We ran r2SCAN+rVV10 on a (010)-oriented B2NAs surface (space group C2/m, #12) (6.5 Å film) and found that its ionization energy is 5.21 eV.
When a (111)-oriented Si-I surface (6.3 Å film, hydrogen-capped) is calculated with PW91, the ionization energy is 5.00 eV.